When PtSnS [Pca21] (calculated at 300 K) is calculated with DFT-r2SCAN, the cutoff frequency for 50% of the phonon heat transport is 57 cm-1 and the cutoff frequency for 90% of the phonon heat transport is 98 cm-1.
When ordered Mg0.5Hg0.5Se [Pmn21] is calculated with r2SCAN+rVV10 (remark: without LO-TO splitting), the ω_max(Γ) is 290 cm-1.